Computed values

crystal	symmetry	system	method	remark	result
Ru(0001), with a quarter layer of O in hcp hollows (2×2)	-	N atom (bonded to 2 C and Hf, and to Ru of the surface; one of 2 alike) of intact adsorbed Hf(NEtMe)4, coverage 0.57 per nm²	RPBE ΔSCF on r2SCAN+rVV10 geometries	its lab check passed, but had no case like this	BE(N 1s) relative to the Fermi edge with single-line experimental calibration 397.98 eV
amorphous In-Ga-Zn oxide (In:Ga:Zn = 1:4:1)	-	O atom (bonded to 2 In and 2 Ga; 3.51 Å from the defect) at an O vacancy (charge 0; the missing O was bonded to 1 In, 1 Ga and 2 Zn; nearest metals Zn at 1.7 Å, In at 1.7 Å, Zn at 1.8 Å, Ga at 2.4 Å and Ga at 3.6 Å)	DFT-r2SCAN	such values missed their lab check; a learned potential made the glass	¹⁷O quadrupolar coupling constant C_Q -2.99 MHz; quadrupolar asymmetry parameter η<sub>Q</sub> 0.34
H interstitial in amorphous In-Ga-Sn-Zn-O with atomic ratio In:Ga:Sn:Zn = 2:1:1:2	-	145-atom model no. 3, E<sub>F</sub> = E<sub>CBM</sub>, chemical potential from ½H<sub>2</sub>	DD-PBE0	a learned potential made the glass; the activation energy is too high, to judge by measurements on In-Ga-Zn oxides	E<sub>f</sub> + E<sub>m</sub> (lowest formation energy, long-range migration barrier), q = +1 0.45 eV
monoclinic HfO<sub>2</sub>	#14	C–La defect pair (C<sub>O</sub>–La<sub>Hf</sub>), O sublattice position coordinated by 4 Hf atoms, mean separation 2.20 Å, total spin magnetization 1 μB (charge state 0), 0 μB (charge state -1)	HISS	such values missed their lab check	emission FWHM at 0 K for electron capture in charge state 0 0.53 eV
hexagonal La<sub>2</sub>O<sub>3</sub>	#164	Co-on-La substitution (Co<sub>La</sub>), charge 0, spin 2, about Cs symmetry, nucleus: La with 7 O at 2.33 to 2.76 Å, 3.34 Å from the atom with the most spin, mean of 2 alike	PBEsol on HSE06 geometries	hardly checked against measurements for such a metal; the isotropic part lacks core polarization	¹³⁹La Fermi contact hyperfine coupling 9.31 MHz; anisotropic ¹³⁹La hyperfine coupling constant b (A∥ = a + 2b) 1.73 MHz
missing O atom near the interface of amorphous La<sub>2</sub>O<sub>3</sub> with amorphous SiO<sub>2</sub>	-	1.2 Å into the amorphous SiO2 from interface 1, total charge +1, reaction: Si-H-Si → Si-Si + H on a nearby anion	DFT-r2SCAN	one path at one site in one model; an end point may not be fully relaxed; the path dips below its end; the products have a lower arrangement; not checked against measurements	barrier height for the reverse reaction 1.71 eV; reaction energy ΔE<sub>r</sub> (E<sub>FS</sub> − E<sub>IS</sub>) 0.27 eV
magnesium and tungsten co-doped zinc blende GaN, 25 at.% Mg and 8.33 at.% W on the cation sublattice	-	zero stress, one Ga<sub>32</sub>Mg<sub>12</sub>W<sub>4</sub>N<sub>48</sub> special quasirandom structure (SQS)	DFT (LDA)	not checked against measurements	energy relative to the wurtzite phase -24.8 meV per formula unit
β-Si3N4(0001) with 6.0 F and 6.0 NH per nm²	-	etch step (*N)2SiF2 + H2O(g) → (*N)SiF2(OH) + *NH (H2O breaking the Si-N back bond; once the site has reacted with 1 HF; the site also has a dative bond to *NH2), 1.50 nm² cell	HSE06-D3(BJ)//r2SCAN+rVV10 with a CCSD(T) cluster correction	r2SCAN+rVV10 missed its lab check on barriers; a higher saddle may lie on the way; a lower path may exist	activation barrier relative to the adsorbed reactants 1.25 eV; transition state energy E<sub>TS</sub> referenced to the free reactants 0.88 eV
cleavage of SiH<sub>3</sub>CH<sub>3</sub>* into SiH<sub>2</sub>CH<sub>3</sub>* + H* on a tetragonal MoSi<sub>2</sub>(112) slab terminated by Si and pre-covered by 2.4 (CH<sub>3</sub>)<sub>3</sub>CN per nm²	-	cell cross-section 1.65 nm^2	harmonic transition-state theory on RPBE//rev-vdW-DF2	the reactant is unbound in this method, so this means little	log10 k<sub>fwd</sub> (s⁻¹) at 200 °C -7.8; log10 k<sub>fwd</sub> (s⁻¹) at 300 °C -4.6; log10 k<sub>fwd</sub> (s⁻¹) at 400 °C -2.4
(001)-oriented polar orthorhombic Hf<sub>0.5</sub>Zr<sub>0.5</sub>O<sub>2</sub> (space group Pca2_1) between short-circuited (110)-oriented molybdenum electrodes	-	8 cation planes thick, ordered alloy, bcc Mo strained to fit the film, abrupt single-domain model, polarization counted from cubic fluorite, with 1/2 F added for each outermost cation at its top interface, at the bottom electrode	TASK on r2SCAN+rVV10 geometries	the same calculation in r2SCAN+rVV10 missed its lab check; includes any change in the interface's bonding	switching-induced shift of the electron injection barrier (P away from minus toward the electrode) 0.02 eV
reaction Pt(MeCp)(CH3)3(g) + CH3CH(CH3)OH(g) → Pt(s) + cyclo[C(CH2)CHCHCHCH](g) + CH3C(CH3)O(g) + 3 CH4(g)	-	-	ωB97M-V with measured sublimation enthalpies	this method missed its lab check	reaction enthalpy at 298 K -1.79 eV
surface step Rh(acac)3* → Rh(CH<sub>3</sub>C(O)CHC(CH<sub>2</sub>)O)(acac)2* + H* on a slab of Rh(111) carrying 15.9 preadsorbed Zn atoms per nm²	-	1.57 nm² cell, acac: acetylacetonate	rev-vdW-DF2	this method missed its lab check on clean surfaces' barriers; it binds differently on the clean surface	change in transition-state energy from the clean surface, with both energies relative to the gas 3.33 eV
intermediate in the aqueous cleavage of the Si-O bond of Si(C(CH3)3)(OH)2-OSiH3 (a cluster model of a low-k film or a silane's monolayer) by HF2⁻	-	3 further explicit waters, etchant at 1 mol/L, associative path; at this point: adduct	ωB97M-V/SMD//B3LYP-D4	-	WBI of the Si–O bond to the leaving group 0.57; IAO partial charge of the central Si 1.76 e; IAO-derived partial atomic charge on the O being displaced -1.04 e; WBI(Si–F, new bond) 0.40
α-GaN	-	Re-on-Ga substitution (Re<sub>Ga</sub>), charge +1, spin 1/2, about Cs symmetry, nucleus: Ga with 4 N at 1.93 to 1.97 Å, 3.15 Å from the atom with the most spin	PBEsol on HSE06 geometries	the sign means little, as η is near 1	⁶⁹Ga quadrupole coupling constant 9.40 MHz
LaAlO<sub>3</sub> glass	-	reaction Al-O + HCl → Al-Cl + H-O of one molecule with one Al-O bond, at one 1.74 Å bond between the attacked Al (bonded to 4 O) and the leaving O (bonded to 2 Al and 1 La, at 114° and 139° to the bond), selected for its low transition state	PBE0-D3(BJ) on r2SCAN+rVV10 geometries	the same calculation in r2SCAN+rVV10 missed its lab check on reaction energies; a learned potential made the glass; other bonds change too; the search is unsure in glasses with a metal; the molecule falls apart with no barrier; the attacked bond doesn't fully break	energy change on reaction, starting from the free gas and the gas-free glass (negative when favoured) -1.00 eV
gaseous ReCl	-	name: rhenium monochloride	r2SCAN-D4//ωB97X-D3(BJ)	not checked against measurements; includes a large, rough spin-orbit shift; a ground state's spin is unsure; this method's vertical and adiabatic electronic energies are in an impossible order, so at least one is poor	EA_adiab 1.59 eV
Be-substituted rocksalt CaO (8 Be_Ca per 16-f.u. cell)	-	SQS, no configurational averaging, zero stress, space group: P1, pseudocubic axes: a ≤ b ≤ c	DFT-PBEsol	the same calculation in r2SCAN+rVV10 missed its lab check; the rock-salt cell is probably only metastable; the rock-salt cell is partly reconstructed	frequency of the soft mode polarized along a 112 cm^-1; soft phonon frequency for polarization along b 112 cm^-1; wavenumber of the soft transverse optical phonon polarised along c 119 cm^-1; proportion of the ionic dielectric response along a arising from the soft phonon 0.11; fractional soft-mode contribution to ε<sub>ion</sub> along b 0.16; soft-mode fraction of the ionic dielectric tensor component ε<sub>ion</sub>,cc 0.09
adsorbate-free Ta (110) facet	-	surface Ta atom (bonded to H and 10 Ta, and to O of the adsorbate; 0.1 Å above the adsorbate-free surface's top heavy atom) beside reacted OH (split into O (on Ta) and H (on Ta)), θ = 0.81 nm⁻²	r2SCAN+rVV10	other products may be lower	interatomic distance between bonded Ta and H atoms 2.02 Å; shortest Ta–Ta bond length 2.80 Å; largest bonded Ta–Ta distance 3.33 Å; tantalum–oxygen bond distance to the adsorbate 2.05 Å
perovskite BaTiO<sub>3</sub> with 1 La and 1 K co-substituted on the Ba site in 8 formula units	-	Cm symmetry, lowest in energy of the configurations tested, zero-stress cell, axes a<sub>pc</sub> ≤ b<sub>pc</sub> ≤ c<sub>pc</sub>, single domain at constant strain and 0 K	DFT-PBEsol	the same calculation in r2SCAN+rVV10 missed its lab check; functionals disagree over twofold along one direction; the cell is polar, so this may be a frozen ferroelectric's response	minimum principal static relative permittivity 45.6; middle eigenvalue of the static dielectric tensor 99.4; largest principal static dielectric constant 113
the gas-phase oxidative addition CuI + CH3CH2I → Cu(C2H5)I2	-	-	ωB97M-V on a saddle from the learned potential OrbMol-v2	not checked against measurements; DFT didn't confirm this saddle; backside and radical paths weren't searched	electronic energy change from the separated reactants to the transition structure on the singlet potential energy surface -24.1 kJ/mol
CoCl<sub>2</sub>(10-14) plus one CoCl<sub>2</sub> unit	-	reaction Co* + 2 Cl* + N2H4(g) → CoCl2(N2H4)(g) at the added Co atom (originally bonded to 4 Cl), 1.49 nm^2 surface supercell	r2SCAN+rVV10	not checked against measurements	net reaction energy per atom removed 0.08 eV
product complex of the gas-phase abstraction Cu(dmap)2 + OH → Cu(CH3N(CH2)CH2CH(CH3)O)(dmap) + H2O	-	singlet; dmap: 1-dimethylamino-2-propoxide	ωB97X-D3(BJ)	-	d(C–H) for the bond broken by the reaction 4.06 Å; Mayer bond order for the carbon–hydrogen bond that undergoes cleavage in the reaction 0.00; d(O–H) for the bond formed by the reaction 0.96 Å; Mayer bond order (MBO) of the O–H bond created during the reaction 0.99
hydrogen transfer to the surface (SiH<sub>2</sub>Cl<sub>2</sub>* → SiHCl<sub>2</sub>* + H*) on Si-terminated TaSi<sub>2</sub>(10-12) with an initial Si adatom density of 11.8 nm⁻²	-	cell cross-section 1.53 nm^2	harmonic transition-state theory on RPBE//rev-vdW-DF2	the reactant is unbound in this method, so this means little	log10 k<sub>fwd</sub> (s⁻¹) at 200 °C 4.0; log10 k<sub>fwd</sub> (s⁻¹) at 300 °C 5.4; log10 k<sub>fwd</sub> (s⁻¹) at 400 °C 6.5
parallel bilayer of Sb2Te3 sliding from AbCaB CaBcA to AbCaB AbCaB stacking	-	stacking notation starts at the bottom, capitals mark anions	rev-vdW-DF2	not checked against measurements	a (fixed at the monolayer value) 4.275 Å